Task: estimate the r2SCAN+rVV10 result for Ga2TeSeS [Cc].
Answer: bulk over shear modulus 1.74, longitudinal sound speed 3.45 km/s, transverse sound speed 1.97 km/s, mean sound speed 2.19 km/s, Debye temperature 219 K and minimum lattice thermal conductivity 0.46 W/(m K)

Task: estimate the r²SCAN result for CNNi6Zn2 [P4/mmm] (remark: metallic, and in good metals electrons carry most of the heat).
Answer: bulk over shear modulus 3.13, longitudinal sound speed 6.13 km/s, transverse sound speed 2.90 km/s, mean sound speed 3.27 km/s, Debye temperature 446 K and minimum lattice thermal conductivity 1.4 W/(m K)

Q: What does r²SCAN give for Au5BaLa4 [P4/mmm] (remark: metallic, and in good metals electrons carry most of the heat)?
A: The bulk over shear modulus is 3.20, the longitudinal sound speed is 2.98 km/s, the transverse sound speed is 1.40 km/s, the mean sound speed is 1.57 km/s, the Debye temperature is 155 K and the minimum lattice thermal conductivity is 0.35 W/(m K).

Q: What does r²SCAN give for Rh5TaTi4 [P4/mmm] (remark: metallic, and in good metals electrons carry most of the heat)?
A: The bulk over shear modulus is 3.07, the longitudinal sound speed is 5.55 km/s, the transverse sound speed is 2.64 km/s, the mean sound speed is 2.97 km/s, the Debye temperature is 360 K and the minimum lattice thermal conductivity is 1.0 W/(m K).

Q: What does r²SCAN give for As2HKO6 [P2_1/c]?
A: The bulk over shear modulus is 2.06, the longitudinal sound speed is 4.37 km/s, the transverse sound speed is 2.37 km/s, the mean sound speed is 2.64 km/s, the Debye temperature is 331 K and the minimum lattice thermal conductivity is 0.90 W/(m K).

Task: estimate the r²SCAN result for GaTi2 [P6_3/mmc] (remark: metallic, and in good metals electrons carry most of the heat).
Answer: bulk over shear modulus 1.67, longitudinal sound speed 6.14 km/s, transverse sound speed 3.54 km/s, mean sound speed 3.93 km/s, Debye temperature 463 K and minimum lattice thermal conductivity 1.2 W/(m K)

Q: What does r2SCAN+U give for CoCsF3 [C2/m]?
A: The bulk over shear modulus is 2.18, the longitudinal sound speed is 3.94 km/s, the transverse sound speed is 2.10 km/s, the mean sound speed is 2.35 km/s, the Debye temperature is 274 K and the minimum lattice thermal conductivity is 0.70 W/(m K).

Q: What does r²SCAN give for YZr5N6 [C2/m] (remark: metallic, and in good metals electrons carry most of the heat)?
A: The bulk over shear modulus is 1.59, the longitudinal sound speed is 8.04 km/s, the transverse sound speed is 4.70 km/s, the mean sound speed is 5.21 km/s, the Debye temperature is 671 K and the minimum lattice thermal conductivity is 1.8 W/(m K).

Q: What does r2SCAN+U give for Cl2Fe2O5Sr3 [I4/mmm]?
A: The bulk over shear modulus is 1.68, the longitudinal sound speed is 5.38 km/s, the transverse sound speed is 3.10 km/s, the mean sound speed is 3.44 km/s, the Debye temperature is 410 K and the minimum lattice thermal conductivity is 1.0 W/(m K).

Task: estimate the r2SCAN+rVV10 result for HfSSe [P2_1/m].
Answer: bulk over shear modulus 1.41, longitudinal sound speed 3.21 km/s, transverse sound speed 1.94 km/s, mean sound speed 2.14 km/s, Debye temperature 221 K and minimum lattice thermal conductivity 0.47 W/(m K)

Task: estimate the r²SCAN result for MgNi3P4Rh3 [P-6m2] (remark: metallic, and in good metals electrons carry most of the heat).
Answer: bulk over shear modulus 3.17, longitudinal sound speed 6.21 km/s, transverse sound speed 2.92 km/s, mean sound speed 3.29 km/s, Debye temperature 419 K and minimum lattice thermal conductivity 1.2 W/(m K)

Q: What does r²SCAN give for B6Co21U2 [Fm-3m] (remark: metallic, and in good metals electrons carry most of the heat)?
A: The bulk over shear modulus is 2.68, the longitudinal sound speed is 5.92 km/s, the transverse sound speed is 2.96 km/s, the mean sound speed is 3.32 km/s, the Debye temperature is 456 K and the minimum lattice thermal conductivity is 1.4 W/(m K).